Compound	Symmetry	Case	measured	Theory	Calculated band gap [eV]
monoclinic palladium nickel germanide (PdNiGe2)	No. 14	-	-	DFT (PBE)	0.00
trigonal potassium thallium iodide (KTlI2)	No. 164	-	-	PBE0@PBE	4.30
tetragonal Y2O3 (yttrium oxide)	No. 114	biaxially strained by +1.6% in the (110) plane	unstrained Y2O3 (Ia-3): band gap = 5.6 eV (approximate)	HSE06@PBE	4.88
GaAlB2N4	P3m1	-	-	HSE06@PBE	4.23